Calculations on the reaction Ga(CH3)3(g) → Ga(CH3)2* + CH3* (dissociative adsorption; Ga(CH3)2 goes to the N atom and CH3 to the Ga atom) at two bonded surface atoms (bare Ga and bare N) on clean GaN:Mg (10-10) (one Mg on the closest like outermost-layer site not bonded to the site of interest) (1.32 nm² surface cell) with r2SCAN+rVV10 yield a Bader charge of the reacting N atom at the transition state of -1.66 e and a Bader charge of the reacting C atom at the transition state of -0.47 e.